Calculated properties

cubic TlI / r2SCAN (remark: without LO-TO splitting) / highest optical phonon frequency at Γ: 24 cm^-1; vs experimental value: zone-centre TO phonon 52 cm⁻¹ (CsCl type)